First-principles data

Compound; Symmetry; System; Method; Remark; Result
tetragonal HfMo5; P4/mmm; -; GGA-PBEsol; -; "elastic stiffness c33 389.5 GPa; elastic stiffness c44 96.40 GPa; polarization-averaged intraband plasma energy 6.445 eV; intraband plasma energy for polarisation parallel to the basal plane 6.796 eV; intraband plasma energy for polarisation parallel to the c axis 5.678 eV; (ρλ)_avg over directions 9.051 10⁻¹⁶ Ω m²"
orthorhombic Al4NP3; Amm2; biaxial ε∥ = +0.75%, (001) plane; r²SCAN; -; "E_strained − E_unstrained 0.894 meV/atom; mean biaxial stress (tension positive) 1.095 GPa"
In3Al2P2As3; Imm2; -; LAK; doubtful: it includes the strain energy of another functional's geometry; ΔEf -0.5 eV/atom
CoV; Pm-3m; -; MS-B86bl; -; magnetic moment per atom 1.0 μ_B/atom